DFT results

Q: What does ωB97M-V//ωB97X-D3(BJ) give for the gas-phase dissociative ionization e⁻ + SnCl(OMe) → SnCl⁺ + OCH3 + 2 e⁻ (remark: not checked against measurements)?
A: The thermochemical onset at 0 K is 10.54 eV.

Q: What does LAK + Landauer transport give for S segregated at the fcc Cu Σ5 (210)[001] symmetric tilt GB (solute in place of Cu, solute density per area 1.17 nm⁻²) (remark: the same calculation in r2SCAN missed its lab check on pure metals' clean boundaries; may not be converged)?
A: The additional specific resistance due to the solute is 0.182 fΩ m², the areal resistance is 0.328 fΩ m², the average reflection probability R is 27.5 % and the area-normalised Landauer conductance, G/A is 0.8371 ×10¹⁵ S/m².

Task: estimate the r2SCAN meta-GGA result for CsCl-type BeCu (crystal structure from r2SCAN).
Answer: product of bulk resistivity and electron mean free path, ρ₀λ, for constant mean free path 6.35 ×10⁻¹⁶ Ω m²

Task: estimate the PBEsol ΔSCF on HSE06 geometries result for an O atom (bonded to 2 Zn at 1.99 to 2.04 Å and 2 In at 2.22 to 2.29 Å; 6.0 Å into the amorphous InGaZn4O7 from the interface) in a stack of amorphous HfO2 on amorphous InGaZn4O7 (remark: atoms' shifts narrowly missed their lab check; one small model of the interface).
Answer: EB − ⟨EB⟩ for O 1s (average taken inside the amorphous InGaZn₄O₇) -0.46 eV, O 1s BE shift due to initial-state effects, relative to the average BE inside the a-InGaZn₄O₇ layer -0.29 eV and final-state term of ΔEB(O 1s) relative to the mean line inside the a-InGaZn₄O₇ -0.17 eV

Task: estimate the DFT (PBEsol) result for tetragonal AgPt₅Si (space group P4/mmm) (remark: not checked against measurements).
Answer: ballistic conductance per unit area across the (001) plane 0.888 ×10¹⁵ S/m², ballistic conductance per unit area across the (100) plane 0.927 ×10¹⁵ S/m², ballistic conductance per unit area across the (110) plane 0.906 ×10¹⁵ S/m², ballistic conductance per unit area across the (101) plane 0.950 ×10¹⁵ S/m², ballistic conductance per unit area across the (111) plane 0.901 ×10¹⁵ S/m² and orientation-averaged ballistic conductance per unit area 0.925 ×10¹⁵ S/m²

Q: What does PBE0-D3(BJ) give for gaseous Zr(OMe)4(PMe3)?
A: The closest Zr-O separation between the central atom and its ligands is 1.935 Å, the d_max(Zr-O), center to ligand is 1.981 Å, the Zr-P internuclear separation (center-ligand) is 2.889 Å, the IAO partial charge of the central Zr atom is 1.53 e and the Q_Bader of the central Zr is 2.63 e.

Q: What does r2SCAN+rVV10 give for hydroxylated rutile SnO2(110), with 4.7 terminal OH and 4.7 bridging OH per nm², after adsorbing 0.8 HCl per nm² (1.29 nm² cell) (remark: from a provisional projection; sensitive to the slab's thickness)?
A: The ⟨ICOHP⟩ of H–O bonds, added H bound to 1 O is -8.06 eV and the mean ICOBI per H–O bond, added H with 1 O neighbors is 0.60.

Q: What does TASK give for an N vacancy near the Si₃N₄/Al₀.₂₅Ga₀.₇₅N interface, polar faces of Al₀.₂₅Ga₀.₇₅N (Si₃N₄/Al₀.₂₅Ga₀.₇₅N interface #2 (N-polar, (0001̄)), 1.4 Å on the amorphous Si₃N₄ side, bonded to 3 Si) (remark: one site in one model; not converged with the cell's size; the same calculation in HSE06 missed its lab check)?
A: The effective correlation energy U_eff at charge state 0 is -1.21 eV.

Q: What does optB88-vdW//rev-vdW-DF2 give for the reaction Ru(acac)3* → Ru(acac)2* + acac* on Ru/Si-terminated CsCl-type RuSi(110) (acac: acetylacetonate) (remark: this method puts whole depositions too far uphill)?
A: The energy change of the surface reaction, each species adsorbed on its own is -1.39 eV.

Task: estimate the r2SCAN+rVV10 on rev-vdW-DF2 geometries result for an ordered monolayer of the aminosilane C16H21NSi (O-H* + R-SiMe2(NMe2) → O-SiMe2R* + HNMe2, R = biphenyl-4-yl) on hydroxylated α-Al2O3(0001), with 15.3 bridging OH per nm² (3.41 molecules per nm², 2 per cell) (remark: this kind of calculation missed its lab check; such changes were mostly too negative; includes a rearrangement of the surface).
Answer: surface-dipole contribution to the work function change on coating (vacuum-level step, no band bending) 0.75 eV

Q: What does r2SCAN with HSE06 band edges + a polaron self-interaction correction give for Ga on Si's site in Si2CN4 (space group Aea2) (remark: such peaks were too low in GaN; this method missed its lab check on levels)?
A: The PL peak position for radiative electron capture by the 0 charge state is 3.67 eV.

Q: What does PW6B95-D3(BJ)//ωB97X-D3(BJ) give for the gas-phase abstraction Rh(cod)Cp + CH3 → Rh(cyclo[CH2CH2CHCHCH2CHCHCH])Cp + CH4 (cod: 1,5-cyclooctadiene) (remark: the same calculation in ωB97M-V missed its lab check on activation energies)?
A: The enthalpy barrier at 298 K with respect to the free reactants on the doublet potential energy surface is 22.4 kJ/mol.

Task: estimate the DD-PBE0 on r2SCAN geometries result for an extra Pb atom in hydrogenated amorphous silicon carbonitride (SiCN:H) with 39% H (Fermi level at mid-gap) (remark: not checked against measurements; the glass is a bond-switching model; no lower charge was tried).
Answer: thermodynamically stable charge state 0.00 e

Q: What does r2SCAN+rVV10 give for polar orthorhombic (Pca21) ZrO2 with Lu on 12.5% of the cation sites and Nb on 12.5% of the cation sites (stress-free, one quasi-random Zr24Lu4Nb4O64 cell, uniform polarization reversal with the polar and spacer layers swapping roles)?
A: The average relative displacement of anions and cations on polarization reversal is 0.571 Å and the path-averaged effective charge of an anion is -1.97 e.

Task: estimate the HSE06 hybrid DFT result for an Ir interstitial defect (Irᵢ) in beta-Si₃N₄ (space group P6₃/m) (total magnetic moment 1 μB for q = +2 and 2 μB for q = +1) (remark: a lower electronic state was found; such values missed their lab check).
Answer: PL FWHM (0 K, electron capture, initial charge +2) 0.63 eV

Q: What does r2SCAN+rVV10 give for a Cl atom (bonded to 3 Ir of the surface) of reacted WOCl4 (split into Cl3OW (on Ir) and Cl (on Ir)) on bare Ir(111) (coverage 0.98 per nm²) (remark: other products may be lower)?
A: The shortest adsorbate–surface Cl–Ir distance is 2.48 Å, the max. Cl-Ir bond length (adsorbate-substrate) is 2.51 Å and the height above the topmost non-hydrogen atom of the adsorbate-free surface is 1.9 Å.

Task: estimate the HSE06 ΔSCF on r2SCAN geometries result for an O atom (of a hydroxyl; neighbours Ga at 1.87 Å (which has 4 O), In at 2.21 Å (5 O); H at 0.978 Å; 0.98 Å from the defect) at interstitial H (charge -1; as a hydroxyl; nearest metals Ga at 2.5 Å, In at 2.7 Å, Ga at 3.2 Å, In at 3.2 Å and Ga at 3.5 Å) in amorphous In-Ga-Zn oxide (In:Ga:Zn = 2:2:1) (remark: a learned potential made the glass; it may ionize in a larger cell; metals trap two of the electrons, and in HSE06 such forms are almost never as stable as charge +1; includes a lasting rearrangement of the glass; without the cell's charged background, about 0.2 eV higher per unit of positive charge).
Answer: oxygen 1s core-level binding energy minus its mean value in the film without defects 1.62 eV

Q: What does r2SCAN meta-GGA give for a Si dangling bond (backed by three O) near the interface of SiO2 on the polar faces of 4H-SiC (4.6 Å into the amorphous SiO2 from interface 1, the Si face, (0001), of 4H-SiC against SiO2, Fermi level at the VBM of 4H-SiC, against H2 molecules) (remark: one site in one model; not checked against measurements)?
A: The E_f from the H-passivated site, q = +1 is 0.42 eV, the E_f from the H-passivated site, q = 0 is 1.92 eV and the E_f from the H-passivated site, q = -1 is 4.64 eV.

Q: What does r2SCAN meta-GGA give for cubic TiRu (space group Pm3̄m)?
A: The bulk modulus B0 is 229 GPa.

Q: What does transition-state theory on r2SCAN+rVV10 give for the reaction Ru(cymene)(chd) → C16H21Ru* + H* (by C-H scission; Ru(cymene)(chd) = (1,3-cyclohexadiene)(p-cymene)ruthenium) at a full inhibitor layer of butanethiol (bound by BuSH → C4H9S* + ½ H2; 5.7 per nm²), less one molecule per cell, on clean Ru(0001) (at a gas pressure of 10 Pa, in a 1.57 nm² simulation cell) (remark: not checked against measurements; an unconfirmed saddle; with estimated vibrations)?
A: The Arrhenius activation energy referenced to the adsorbed state at 250 °C is 0.89 eV, the log10 of the prefactor of the reaction from the adsorbed state in s⁻¹ at 250 °C is 12.3, the common logarithm of the forward reaction rate coefficient (per second, from the adsorbed state) at 250 °C is 3.7, the decadic logarithm of the reverse reaction rate constant, k in s⁻¹, at 250 °C is 8.6 and the log10 of the reactive sticking coefficient at 250 °C is -8.7.

Task: estimate the PBEsol + non-self-consistent spin-orbit coupling result for a freestanding (100) thin film (t = 1.76 nm) of cubic Pt (space group Fm3̄m) (9-atomic-layer-thick film).
Answer: Fermi-level DOS per atom 1.93 states/(eV atom)

Task: estimate the B2GP-PLYP-D3(BJ)//ωB97X-D3(BJ) result for the gas-phase DEA reaction IrH₂Cl + e⁻ → IrHCl + H⁻ (remark: not checked against measurements).
Answer: thermochemical onset at 0 K 2.57 eV

Q: What does HSE06 on r2SCAN+rVV10 geometries give for rock salt GaN with Mg on 4.17% of the cation sites and Ti on 4.17% of the cation sites (stress-free, one quasi-random Ga44Mg2Ti2N48 cell) (remark: not checked against measurements)?
A: The valence band top measured from that of the wurtzite phase, using anion alignment is 0.20 eV and the ΔCBM vs. wurtzite, anion alignment is -1.04 eV.

Q: What does r2SCAN+rVV10 give for the reaction MoO2Cl2 → MoO2Cl* + Cl* at a full inhibitor layer of 1,3-dimethylimidazol-2-ylidene (bound by IMe → C5H7N2* + ½ H2; 3.4 per nm²), less one molecule per cell, on bare TiN(100) (1.78 nm² cell)?
A: The reacting Mo-Cl distance at the transition state is 3.54 Å, the reacting Mo-Ti distance at the transition state is 3.10 Å and the reacting Cl-Ti distance at the transition state is 2.65 Å.